First-principles data

When a tetragonal P4mm PbTiO₃(001) ferroelectric capacitor with V(001) electrodes under short-circuit boundary conditions (16 cation planes thick, ending in TiO2 below and PbO above, bcc V strained to fit the film, abrupt single-domain model, at the bottom electrode) is calculated with PBEsol on r2SCAN+rVV10 geometries (remark: the same calculation in r2SCAN+rVV10 missed its lab check; the electrode is strained by up to 7.9%; carriers spilled into the film in r2SCAN+rVV10, so barriers and fields reflect a pinned band edge, not the interface; sensitive to the k-mesh; includes any change in the interface's bonding), the electron barrier with polarization pointing away from the electrode minus that with it pointing toward the electrode is 0.25 eV.
We ran LDA on r2SCAN+rVV10 geometries on a tetragonal P4mm PbTiO₃(001) ferroelectric capacitor with Ir(001) electrodes under short-circuit boundary conditions (17 cation planes thick, ending in TiO2, fcc Ir strained to fit the film, abrupt single-domain model) (remark: the same calculation in r2SCAN+rVV10 missed its lab check; carriers spilled into the film in r2SCAN+rVV10, so barriers and fields reflect a pinned band edge, not the interface; includes any change in the interface's bonding) and found that its electron barrier with polarization pointing away from the electrode minus that with it pointing toward the electrode is 0.69 eV.
We ran spin-polarized r2SCAN+rVV10 on geometries relaxed without spin on a shorted capacitor of tetragonal (P4mm) BaTiO3 (001) between SrO-ended SrRuO3(001) electrodes (21 cation planes thick, ending in TiO2, cubic perovskite SrRuO3 strained to fit the film, abrupt single-domain model) (remark: the same calculation in r2SCAN+rVV10 missed its lab check; includes any change in the interface's bonding) and found that its electron barrier with polarization pointing away from the electrode minus that with it pointing toward the electrode is 0.88 eV.
We ran TASK on r2SCAN+rVV10 geometries on a shorted capacitor of polar (Pca21) Hf0.5Zr0.5O2 (001) between Ti-ended TiN(111) electrodes (8 cation planes thick, ordered alloy, rock-salt TiN strained to fit the film, abrupt single-domain model, polarization counted from cubic fluorite, with 1/2 O removed for each outermost cation at its top interface, at the bottom electrode) (remark: the same calculation in r2SCAN+rVV10 missed its lab check; includes any change in the interface's bonding) and found that its electron barrier with polarization pointing away from the electrode minus that with it pointing toward the electrode is 0.43 eV.
When a shorted capacitor of polar (Pca21) ZrO2 (001) between Si-ended NiSi2(001) electrodes (8 cation planes thick, fluorite-type NiSi2 strained to fit the film, abrupt single-domain model, polarization counted from cubic fluorite) is calculated with PBEsol with a finer k-mesh on r2SCAN+rVV10 geometries (remark: the same calculation in r2SCAN+rVV10 missed its lab check; the electrode is strained by up to 5.8%; an electrode reconstructed; includes any change in the interface's bonding), the electron barrier with polarization pointing away from the electrode minus that with it pointing toward the electrode is 0.10 eV.
When a polar Pca2_1 HfO₂(001) slab between the (111) faces of two copper electrodes shorted together (8 cation planes thick, fcc Cu strained to fit the film, abrupt single-domain model, polarization counted from cubic fluorite) is calculated with r2SCAN+rVV10 (remark: this method missed its lab check; the electrode is strained by up to 5.3%; includes any change in the interface's bonding), the electron barrier with polarization pointing away from the electrode minus that with it pointing toward the electrode is -0.25 eV, the ferroelectric modulation of the electron barrier height after scaling to a thick film (polarisation away from minus towards the electrode) is -0.23 eV and the effective electrode screening length (λ_eff) is -0.019 angstrom.
When a polar Pca2_1 Hf₀.₅Zr₀.₅O₂(111) slab between the (0001) faces of two ruthenium electrodes shorted together (6 cation planes thick, ordered alloy, hcp Ru strained to fit the film, abrupt single-domain model, polarization counted from cubic fluorite, with 1/2 O added and 1/2 H added for each outermost cation at its top interface, at the top electrode) is calculated with TASK on r2SCAN+rVV10 geometries (remark: the same calculation in r2SCAN+rVV10 missed its lab check; includes any change in the interface's bonding), the electron barrier with polarization pointing away from the electrode minus that with it pointing toward the electrode is -0.32 eV.
We ran RPBE on r2SCAN+rVV10 geometries on a polar Pca2_1 Hf₀.₅Zr₀.₅O₂(001) slab between the (110) faces of two molybdenum electrodes shorted together (8 cation planes thick, ordered alloy, bcc Mo strained to fit the film, abrupt single-domain model, polarization counted from cubic fluorite, with 1/2 O added for each outermost cation at its top interface, at the top electrode) (remark: the same calculation in r2SCAN+rVV10 missed its lab check; includes any change in the interface's bonding) and found that its electron barrier with polarization pointing away from the electrode minus that with it pointing toward the electrode is -0.09 eV.
When a polar Pca2_1 HfO₂(001) slab between the (0001) faces of two hafnium electrodes shorted together (8 cation planes thick, hcp Hf strained to fit the film, abrupt single-domain model, polarization counted from cubic fluorite) is calculated with RPBE on r2SCAN+rVV10 geometries (remark: the same calculation in r2SCAN+rVV10 missed its lab check; the electrode is strained by up to 5.6%; includes any change in the interface's bonding), the electron barrier with polarization pointing away from the electrode minus that with it pointing toward the electrode is -0.42 eV.
We ran RPBE on r2SCAN+rVV10 geometries on a shorted capacitor of tetragonal (P4mm) PbTiO3 (001) between Pt(001) electrodes (17 cation planes thick, ending in TiO2, fcc Pt strained to fit the film, abrupt single-domain model, with Hf in place of all the outermost cations at its top interface, at the top electrode) (remark: the same calculation in r2SCAN+rVV10 missed its lab check; includes any change in the interface's bonding) and found that its electron barrier with polarization pointing away from the electrode minus that with it pointing toward the electrode is -1.01 eV.
We ran spin-polarized r2SCAN+rVV10 on geometries relaxed without spin on a polar Pca2_1 Hf₀.₅Zr₀.₅O₂(001) slab between the (110) faces of two tungsten electrodes shorted together (8 cation planes thick, ordered alloy, bcc W strained to fit the film, abrupt single-domain model, polarization counted from cubic fluorite, with W in place of all the outermost cations and 1 O added for each outermost cation at its top interface, at the bottom electrode) (remark: the same calculation in r2SCAN+rVV10 missed its lab check; includes any change in the interface's bonding) and found that its electron barrier with polarization pointing away from the electrode minus that with it pointing toward the electrode is -0.44 eV.
We ran LDA on r2SCAN+rVV10 geometries on a shorted capacitor of tetragonal (P4mm) BaTiO3 (001) between TiN(001) electrodes (17 cation planes thick, ending in BaO, rock-salt TiN strained to fit the film, abrupt single-domain model) (remark: the same calculation in r2SCAN+rVV10 missed its lab check; the electrode is strained by up to 6.1%; carriers spilled into the film in r2SCAN+rVV10, so barriers and fields reflect a pinned band edge, not the interface; includes any change in the interface's bonding) and found that its electron barrier with polarization pointing away from the electrode minus that with it pointing toward the electrode is -0.48 eV.
When a shorted capacitor of tetragonal (P4mm) BaTiO3 (001) between TiC(001) electrodes (16 cation planes thick, ending in TiO2 below and BaO above, rock-salt TiC strained to fit the film, abrupt single-domain model, at the bottom electrode) is calculated with RPBE on r2SCAN+rVV10 geometries (remark: the same calculation in r2SCAN+rVV10 missed its lab check; the electrode is strained by up to 8.2%; a band edge may be pinned at the Fermi level; sensitive to the k-mesh; carriers spilled into the film in r2SCAN+rVV10, so barriers and fields reflect a pinned band edge, not the interface; includes any change in the interface's bonding), the electron barrier with polarization pointing away from the electrode minus that with it pointing toward the electrode is 0.81 eV.
When a shorted capacitor of polar (Pca21) Hf0.5Zr0.5O2 (111) between Ti(0001) electrodes (6 cation planes thick, ordered alloy, hcp Ti strained to fit the film, abrupt single-domain model, polarization counted from cubic fluorite) is calculated with PBEsol on r2SCAN+rVV10 geometries (remark: the same calculation in r2SCAN+rVV10 missed its lab check; the electrode is strained by up to 7.9%; an electrode reconstructed; includes any change in the interface's bonding), the electron barrier with polarization pointing away from the electrode minus that with it pointing toward the electrode is -0.10 eV.
When the Al(111)/wz-Al₀.₆₇Sc₀.₃₃N(0001)/Al(111) heterostructure under short-circuit conditions (8 cation planes thick, ordered alloy with zigzag chains of the rarer cation, fcc Al strained to fit the film, abrupt single-domain model, with 2/3 N added for each outermost cation at its top interface, at the top electrode) is calculated with LDA on r2SCAN+rVV10 geometries (remark: the same calculation in r2SCAN+rVV10 missed its lab check; an electrode reconstructed; includes any change in the interface's bonding), the electron barrier with polarization pointing away from the electrode minus that with it pointing toward the electrode is -0.01 eV.
When a Pca2_1 Hf₀.₅Zr₀.₅O₂(001) ferroelectric capacitor with IrAl(110) top and bottom electrodes in short circuit (8 cation planes thick, ordered alloy, CsCl-type IrAl strained to fit the film, abrupt single-domain model, polarization counted from cubic fluorite) is calculated with r2SCAN+rVV10 (remark: this method missed its lab check; includes any change in the interface's bonding), the electron barrier with polarization pointing away from the electrode minus that with it pointing toward the electrode is 0.01 eV, the ferroelectric modulation of the electron barrier height after scaling to a thick film (polarisation away from minus towards the electrode) is 0.01 eV and the effective electrode screening length (λ_eff) is 0.001 angstrom.